First-principles data

Compound & Space group & Method & Remark & Formation energy [eV per atom] \\
\hline
Ba2Cu3Se5 & Cmmm & AM05 & doubtful: it includes the strain energy of another functional's geometry & -0.79 \\